BaCu₅Al [#147]
functional: r2SCAN
net magnetic moment: 0.0 μB per atom

AgAu₇(SeO₃)₈ [#2]
functional: HSE06
calculated band gap with spin-orbit coupling: 0.85 eV

Nb₁₆N₁₇ [#25]
functional: r2SCAN
formation energy: -1.3 eV per atom

Mg₂Pt₃Bi [#129]
functional: r2SCAN
volume: 19 Å³ per atom